r2SCAN + T-matrix and Boltzmann transport gives Ga on Si's site in 4H-SiC (P63mc) (4H polytype, hexagonal (h) Si site, charge -1, no free-carrier scattering, 1e20 defects/cm³, averaged over directions) (remark: this method missed its lab check on dopants that give free carriers) a lattice thermal conductivity at 300 K (with only the defect's mass change) of 236 W/(m K).